DFT results

At the PBE0-D3(BJ) level, the gas-phase reaction AgCl(PH3) → AgCl + PH3 shows a Ag-P distance to the leaving ligand in the reactant of 2.313 Å, a total Wiberg-Mayer bond order to the leaving ligand of 0.47, a relaxed force constant of the bond that breaks of 126 N/m, a Bader charge on the leaving ligand in the reactant of 0.25 e and an electronic dissociation energy to unrelaxed fragments of 146 kJ/mol.

According to PBE0-D3(BJ), the gas-phase reaction Ag(hfac)(PH3) → Ag(hfac) + PH3 (hfac: hexafluoroacetylacetonato) has a Ag-P distance to the leaving ligand in the reactant of 2.308 Å, a total Wiberg-Mayer bond order to the leaving ligand of 0.51, a relaxed force constant of the bond that breaks of 124 N/m, a Bader charge on the leaving ligand in the reactant of 0.25 e and an electronic dissociation energy to unrelaxed fragments of 141 kJ/mol.